Calculated properties

Compound  Symmetry  Method  Remark  Formation energy per atom [eV/atom]
Hf₃SiO₈  Pmmm  r2SCAN  doubtful: it includes the strain energy of another functional's geometry  -3.2
NaLiMn₂S₄  Pm  MACE-MPA-0 (machine-learned potential)  -  -0.7
KPb₂PCl₂  P-6m2  r2SCAN  -  -1.1
ordered NbSe₀.₅S₀.₅  P-6m2  PBEsol+SOC  doubtful: it includes the strain energy of another functional's geometry  -0.9